Within r2SCAN+rVV10, the reaction HfCpCl3 → C5H4Cl3Hf* + H* (by C-H scission; HfCpCl3 = trichloro(cyclopentadienyl)hafnium) at a full inhibitor layer of aniline (bound by aniline → C6H6N* + ½ H2; 1.9 per nm²) on clean (0001) facet of Ru (lateral cell area: 1.57 nm²) is found to have a Bader charge of the reacting Ru atom at the transition state of 0.09 e, a Bader charge of the reacting C atom at the transition state of -0.29 e and a Bader charge of the reacting H atom at the transition state of 0.01 e.